Calculated properties

## NbSb4 [C2/c]
HISS results
calculated band gap Eg: 0.00 eV

## Pt2RhSc [P4/mmm]
HISS results
calculated band gap Eg: 0.00 eV

## Rh2Ti [P6_3/mmc]
r²SCAN results
calculated band gap Eg: 0.00 eV

## Nb4CN2 [I-4m2]
HSE06 results
calculated band gap Eg: 0.00 eV

## GaPt2Ag4Ge [P-6m2]
r²SCAN results
calculated band gap Eg: 0.00 eV

## Zn2CaSrCl8 [I-4], sheared by +1.8% between the [001] and [110] axes
r²SCAN+D4+SOC results
calculated band gap Eg: 5.12 eV

## ZnAuRuZr [Pmmm], keeping the ZrRuRhZn lattice
HISS results
calculated band gap Eg: 0.00 eV

## tiemannite (HgSe)
B3PW91 results
calculated band gap Eg: 0.00 eV
experiment: band gap 0.0 eV (zero-gap material)